1. PbMoO4 (I4_1/amd, no. 141): HSE06 theoretical energy gap 4.17 eV
2. Y4Al5Zn (Amm2, no. 38), ε_[100] = +1%, uniaxial: HSE06 theoretical energy gap 0.00 eV
3. Co2Ag2Ru3 (Cm): PBEsol theoretical energy gap 0.00 eV
4. Fe3Ge (Pm-3n, no. 223): PBEsol theoretical energy gap 0.00 eV